Q: What does DFT-r2SCAN give for AlHF₂ in Cc, monoclinic?
A: The net spin moment is 0.00 μB/atom.

Q: What does r2SCAN+rVV10 give for the (10-14) surface of KAcS2 in R-3m?
A: The E_vac − E_VBM is 4.82 eV.

Task: estimate the r2SCAN+D4 result for Bi2Ir2Te3 in R-3m.
Answer: B0 44 GPa

Q: What does DFT-r2SCAN give for Na₄Cl in R3̄m, rhombohedral?
A: The logarithmic average phonon frequency ω_log in r2SCAN is 9.5 meV and the electron–phonon coupling constant times mean square phonon energy in r2SCAN is 38 meV².

Q: What does r2SCAN+rVV10 give for HgGaAsS in Pmn21?
A: The mass density is 6.58 g/cm³ and the energy of cohesion is 2.84 eV/atom.

Q: What does DFT-r2SCAN give for La₂Lu(BO₃)₃ in P2₁/c, monoclinic?
A: The formation energy from the elements is -3.31 eV/atom.

Task: estimate the HSE06 with spin-orbit coupling where it matters, at 300 K result for In2Se3 in Cmc21 (carriers: electrons).
Answer: n-type DOS effective mass md* at the HSE06 level 0.29 m0

Task: estimate the DFT-r2SCAN result for the Tc₅Si₃ (104) surface in P4/mmm, tetragonal.
Answer: workfunction 4.78 eV

Q: What does vdW-DF-cx give for LuSe₂ in P4/nmm, tetragonal?
A: The formation energy from the elements is -1.52 eV/atom.

Q: What does DFT-r2SCAN give for FeCoBe in I4mm?
A: The G is 73 GPa and the Young's modulus is 190 GPa.

Q: What does DFT-r2SCAN give for Na₅Ca₄V₄O₁₆F in I4̄, tetragonal?
A: The net spin moment is 0.00 μB/atom.

Q: What does isotropic Eliashberg theory in r2SCAN give for Ba₆IrPt in R3, rhombohedral?
A: The superconducting critical temperature Tc (isotropic Migdal–Eliashberg, r2SCAN) is 0.0 K.

Task: estimate the DFT-r2SCAN result for In₃O₃(BO₃) in P6₃/m, hexagonal.
Answer: volume 12.8 Å³/atom

Q: What does r2SCAN+U give for the (100) surface of MgNiTiO(PO4)2 in Pnma (remark: may be polar)?
A: The γ_surf is 1.06 J/m².

Task: estimate the DFT-r2SCAN result for Ca₅Bi₂O₅ in P4/mmm, tetragonal.
Answer: plasma energy (minimum over polarisation directions) 0.08 eV, Ep,mid/Ep,max of the three principal plasma energies 1, flat-surface solar absorptance 31 %, luminous transmittance in daylight (10 nm film) 72 %, negative of the ratio of the real to the imaginary part of the permittivity at 633 nm 0.17 and optical reflectivity at a wavelength of 633 nm 72 %

Q: What does DFT-r2SCAN give for the PbSn₂O₆ (010) surface in Pbcn, orthorhombic?
A: The γ_surf is 1.43 J/m².

Task: estimate the r2SCAN+rVV10 result for MgZnSi₂P₄ in I4̄, tetragonal.
Answer: formation energy from the elements -0.44 eV/atom

Task: estimate the DFT-r2SCAN result for FeRu₃Si₄ in R3, rhombohedral.
Answer: volume 12.5 Å³/atom

Task: estimate the r2SCAN+rVV10 result for MgSi₂As₂Br₂ in R3̄m, rhombohedral (temperature: 300).
Answer: lattice thermal conductivity along the most conductive direction at 300 K (dispersion-corrected r2SCAN) 29.0 W/(m K), average LTC at 300 K excluding isotope scattering, from r2SCAN Boltzmann transport calculations 20.04 W/(m K), proportion of heat-carrying phonon scattering due to four-phonon interactions in an r2SCAN BTE calculation at 300 K 16.0 %, mean free path above which phonons carry half of the heat at 300 K (Boltzmann transport, r²SCAN) 91.2 nm, lattice contribution to the thermal conductivity along a at 300 K (Boltzmann transport, r2SCAN functional) 29.04 W/(m K) and κL along b at 300 K (r2SCAN, phonon BTE) 29.04 W/(m K)

Q: What does r2SCAN+U give for CdVO₃ in Pnma, orthorhombic?
A: The lowest optical phonon frequency ω_opt(Γ) is 49 1/cm.

Task: estimate the r2SCAN+U result for BeCoAlO₄ in P4₁22, tetragonal.
Answer: formation energy from the elements -2.51 eV/atom

Task: estimate the DFT-r2SCAN result for Li₂NiSn in F4̄3m, cubic.
Answer: mass density 5.53 g/cm³, E_hull (compound itself excluded from the hull) 17 meV atom⁻¹, energy of cohesion 3.09 eV/atom and density of states at the Fermi energy 0.42 per eV per atom

Q: What does DFT-r2SCAN give for the YMnCo₄ (110) surface in F4̄3m, cubic?
A: The γ_surf is 1.87 J/m².

Q: What does r2SCAN+U give for Cu₃Ti₂O₆ in C2/m, monoclinic?
A: The mass density is 4.74 g/cm³.

Q: What does DFT-r2SCAN give for AlHf5N8 in F-43m?
A: The G is 94 GPa and the Young's modulus is 248 GPa.

Task: estimate the DFT-r2SCAN result for the MnCoZn₂ (010) surface in Immm, orthorhombic.
Answer: γ_surf 1.68 J/m²

Q: What does DFT-r2SCAN give for the ZnTi₃N₂ (202̄1) surface in P6₃/mmc, hexagonal?
A: The γ_surf is 1.85 J/m².

Q: What does DFT-r2SCAN give for Mn2Al2HfON4 in R3m?
A: The maximum local magnetic moment is 3.86 μ_B, the spontaneous magnetization is 0.00 T and the lowest energy among non-FM spin configurations, referenced to FM is -281 meV per magnetic atom.

Q: What does DFT-r2SCAN give for Hf₂HgC in R3̄m, rhombohedral?
A: The mass density is 13.75 g/cm³, the E_hull (compound itself excluded from the hull) is -31 meV atom⁻¹, the energy of cohesion is 5.92 eV/atom and the density of states at the Fermi energy is 0.43 per eV per atom.

Task: estimate the at 0 K, r2SCAN+rVV10 result for ZnAuPS₄ in I4̄, tetragonal.
Answer: largest component of the clamped Pockels tensor 3.96 pm/V, constant-strain EO figure of merit n³r in the most favorable direction 76.2 pm/V and max. n³r^S/ε (ε parallel to the field) 6.38 pm/V

Task: estimate the AMSET without the carriers' screening of phonons (r2SCAN's bands fitted to HSE06's, with spin-orbit coupling) result for Cd₄BeTe₅ in I4̄, tetragonal.
Answer: Seebeck coefficient calculated with AMSET at 900 K and an electron concentration of 10¹⁹ cm⁻³ -188 μV/K, electron POP scattering rate at 900 K (undoped crystal) 96.3 per ps, relative contribution of polar optical phonons to electron scattering in the pure crystal at 900 K 94 % and AMSET n-type conductivity at 900 K for n = 10¹⁹ cm⁻³ 142 S/cm

Q: What does Boltzmann transport at a constant relaxation time (r2SCAN's bands fitted to HSE06's, with spin-orbit coupling) give for CdAlSbSe in R3m (temperature: 600, bands: hse06, doping: 19)?
A: The CRTA Seebeck coefficient α at 600 K for 10¹⁹ cm⁻³ electron doping is -153 μV/K, the m*_cond (10¹⁹ electrons/cm³, 600 K) is 0.17 m0, the complexity factor at 600 K under 10¹⁹ cm⁻³ electron doping is 0.8, the peak thermoelectric power factor (PF) for electrons at 600 K with a constant relaxation time of 10 fs is 4.0 μW/(cm K²), the n-type PF_max (best axis, 600 K, τ = 10 fs) is 5.1 μW/(cm K²) and the n-type PF_best/PF_worst at 600 K and the optimal doping for the best axis is 1.4.